DFT results

At the PBEsol level, strained Si(111) (−1%) functionalized with ⅔ monolayer of H and ⅓ monolayer of Br (remark: counted from the hydrogen-terminated face) shows an induced surface stress of 0.0712 N/m.